Calculated properties

According to PBEsol, La4Cu3Ge (Pmm2) ((001) in-plane biaxial strain of +2.4%) (remark: without LO-TO splitting) has a top zone-centre optical mode of 178 1/cm. At the HSE06 level, HfMnGa (I4mm) (remark: without LO-TO splitting) shows a top zone-centre optical mode of 238 1/cm. According to r2SCAN, Al3AsSb2 (Imm2) (pressure: 1.5 GPa) has a computed direct gap Eg,dir of 1.385 eV. According to PBEsol, LiHfNO (Pmmn) has a computed direct gap Eg,dir of 1.893 eV. At the r2SCAN level, TaPd2Al (P4/mmm) ((001) in-plane biaxial strain of -1%) shows an a-axis lattice constant of 2.857 Å, a lattice parameter c of 7.322 Å, a ρ of 11.69 g/cm³, a mean nearest-neighbour distance of 2.660 Å, a minimum first-shell coordination distance d_min of Al of 2.595 Å and a largest Al–ligand distance in the first coordination shell of 2.857 Å. At the LDA level, AgCuAl2Se4 (I-42m) shows a directionally averaged hole effective mass (harmonic mean) of 0.237 m_e. According to HSE06, TiIrRuGe (I-4m2) has a DOS near EF (about ±0.2 eV) of 0.231 states/eV per atom, a mean magnitude of the group velocity on the Fermi surface of 7.509 10⁵ m/s, a Voigt–Reuss–Hill shear modulus of 115.3 GPa, a VRH Young's modulus of 301.4 GPa, an elastic modulus C11 of 375.3 GPa and an elastic modulus C12 of 223.7 GPa. At the PBEsol level, Ta4Al (I4/m) shows a DOS near EF (about ±0.2 eV) of 0.906 states/eV per atom, a direction-averaged Drude plasma frequency of 3.674 eV, an intraband plasma frequency ωp (E ∥ ab) of 3.287 eV, a c-axis unscreened plasma energy of 4.346 eV, an orientation-averaged ρλ product of 13.08 10⁻¹⁶ Ω m² and a ρλ perpendicular to the c-axis of 16.10 10⁻¹⁶ Ω m². According to rSCAN, Rb2KNaAu4Se2S2 (Imm2) (remark: doubtful: it includes the strain energy of another functional's geometry) has a formation energy from the elements of -0.78 eV/atom. At the LDA level, Ga3BP4 (P-4m2) ((001) in-plane biaxial strain of +0.75%) shows a strain energy of 1.014 meV/atom and an average in-plane stress (tensile positive) of 1.282 GPa. According to LDA, Nb5VMo2 (C2) (uniaxial [100] strain of -4.5%) has a computed band-gap energy of 0.00 eV. At the MACE-MPA-0 (machine-learned potential) level, spinel CdAl2O4 (shear strain of +4.5% between the [110] and [001] directions) shows a strain energy of 7.267 meV/atom and a shear stress τ of 4.795 GPa. According to r2SCAN, orthorhombic FeS2 ((001) in-plane biaxial strain of -0.75%) has a computed band-gap energy of 1.36 eV. At the r2SCAN level, CaIn2O4 (Cmcm) shows a cell volume per atom of 12.6 Å3/atom. According to PET-OMAD-S (machine-learned potential), 211 MAX phase Ta2AlC (+2.4% biaxial strain in (10-10), no Poisson relaxation) (remark: without LO-TO splitting) has a top zone-centre optical mode of 657 1/cm. At the MACE-MPA-0 (machine-learned potential) level, Sn11C (P3m1) shows a B0 of 41 GPa. At the GAM level, YLu2TaO7 (Cmcm) shows a formation energy from the elements of -2.95 eV/atom. At the r2SCAN level, HgInCl (F-43m) shows a formation energy from the elements of -0.54 eV/atom. At the HSE06 level, In2CuGa3O6 (C2/m) ((001) in-plane biaxial strain of -1.5%) shows a computed band-gap energy of 0.00 eV. At the LAK level, Mo8Al3B (P422) (remark: doubtful: it includes the strain energy of another functional's geometry) shows a formation energy from the elements of -0.04 eV/atom. According to r2SCAN+D3(BJ), Ga4BiSb3 (I4mm) (remark: doubtful: it relaxed to a cell whose proportions differ from the given one's by over 8%) has a lowest optical phonon frequency at Γ (imaginary shown as negative) of 36.33 1/cm. According to HSE06, Li4OBrI (I4mm) has a formation energy from the elements of -1.68 eV/atom. According to vdW-DF2, PdSnS4 (C2/m) has a computed band-gap energy of 0.50 eV. According to LDA, Sr2Rh (Fm-3m) (remark: doubtful: the average over energy may be far from the value at the Fermi level itself, and can even change the other way) has a DOS near EF (about ±0.2 eV) of 0.896 states/eV per atom. According to WC, ScAl2N3 (I-4m2) has a lowest optical phonon frequency at Γ (imaginary shown as negative) of 205.8 1/cm. According to MACE-MPA-0 (machine-learned potential), L10 NiFe (shear strain of +1.2% between the [001] and [100] directions) has a strain energy of 0.588 meV/atom and a shear stress τ of 1.379 GPa. At the PBEsol level, Li4OCl2 (I4/mmm) shows a static dielectric constant κ of 16.5. At the MACE-MPA-0 (machine-learned potential) level, Nb3Ag2 (I4/mmm) shows a cell volume per atom of 18.2 Å3/atom. At the PET-OMAD-S (machine-learned potential) level, NbRhIr2 (P4/mmm) shows a cell volume per atom of 14.5 Å3/atom. At the PET-OMAD-S (machine-learned potential) level, NbMo2C2 (R-3m) shows a Voigt–Reuss–Hill shear modulus of 63.22 GPa, a VRH Young's modulus of 175.5 GPa, an elastic modulus C11 of 407.1 GPa, an elastic modulus C12 of 168.9 GPa, an elastic modulus C13 of 197.4 GPa and an elastic modulus C33 of 421.8 GPa. According to HISS+SOC, TaPt (Pmma) has a cell volume per atom of 16.0 Å3/atom. According to HISS, Ti2CSi MAX phase (+1.5% biaxial strain in (0001), no Poisson relaxation) has a computed band-gap energy of 0.00 eV.